First-principles data

- ScInTe3 in Cmc2_1, #36, In antisite on the Sc site (InSc): r2SCAN+rVV10 with HSE06 band edges charge-state transition level (0/-) referenced to the VBM 1.03 eV, charge-state transition level (0/-) under the CBM 0.13 eV
- Sr4Se3S in R-3m, #166, substitutional N on the Se site (NSe), Wyckoff position 6c at (0, 0, 0.25): r2SCAN+rVV10 with HSE06 band edges unpaired-electron count n_unp at a net charge of +1 2, unpaired-electron count n_unp at a net charge of 0 1, unpaired-electron count n_unp at a net charge of -1 0.00